According to r²SCAN, Zn3N2 (C2/m) has a mean distance from the Zn site to its first shell of neighbours of 2.186 Å.
According to PBEsol, PbZnSSe (Cm) has a mean distance from the Zn site to its first shell of neighbours of 2.529 Å.
According to r²SCAN, monoclinic Ag₇Zn₃ (C2/m, monoclinic) has a mean distance from the Zn site to its first shell of neighbours of 2.808 Å.
According to HSE06, monoclinic H₈Zn₃P₂O₁₂ (P2₁/c, monoclinic) has a mean distance from the Zn site to its first shell of neighbours of 2.093 Å.